[HSE06 on r²SCAN geometries] amorphous InGaZnO4 (cooled at 270 K/ps), In atom (with a share of the trapped electrons; neighbours O at 2.10, 2.20, 2.36 and 2.37 Å; nearest metal Ga at 2.64 Å; 2.53 Å from the defect) at interstitial H (charge -1; as a hydroxyl; nearest metals Zn at 2.4 Å, Zn at 2.4 Å, In at 2.5 Å, Ga at 2.6 Å and In at 2.6 Å) (remark: such values missed their lab check, which had only other elements; a learned potential made the glass; metals trap two of the electrons, and in HSE06 such forms are almost never as stable as charge +1): C_Q(¹¹⁵In) = -408 MHz, ηQ = 0.35